DFT results

With HSE06//r2SCAN+rVV10, we obtain for Si(111):H with one H on every top-layer Si atom, after uptake of 0.9 HCl per nm² (1.15 nm² cell) (remark: a rebuilt layer, which a real surface needn't reach; r2SCAN+rVV10 missed its lab check on level shifts) a highest occupied level of the slab (relative to vacuum) of -5.51 eV and a lowest unoccupied level of the slab (relative to vacuum) of -3.74 eV.
With PBEsol on HSE06 geometries, we obtain for the B$_\text{Si}$–As$_\text{Si}$ center in alpha-quartz silicon dioxide (charge +1, spin 1/2, about C1 symmetry, nucleus: O with 1 B at 1.49 Å and 1 Si at 1.70 Å, with the most spin) (remark: HSE06, which gave the structure, may spread the hole too far) an isotropic ¹⁷O hyperfine coupling a of -21.9 MHz, an axial ¹⁷O hyperfine coupling b (A∥ = a + 2b) of -68.2 MHz, a quadrupole coupling eQVzz/h of ¹⁷O of 7.09 MHz and a net spin on the atom (in its Voronoi cell) of 0.432 electrons.
With r2SCAN+rVV10, we obtain for Hf$_{0.5}$Zr$_{0.5}$O$_2$, tetragonal, S.G. P42/nmc, cation sites 12.5% Al and 6.25% W (stress-free, one quasi-random Hf13Zr13Al4W2O64 cell) (remark: not checked against measurements; the tetragonal cell is distorted, and is tetragonal only on average) a Hill bulk modulus of 183 GPa and a Hill shear modulus of 64 GPa.
Calculations on the gas-phase dissociative ionization e⁻ + ZrCl2(OMe)2 → ZrCl(OMe)2⁺ + Cl + 2 e⁻ with ωB97M-V//ωB97X-D3(BJ) (remark: not checked against measurements) yield a thermochemical threshold energy at 0 K of 11.57 eV.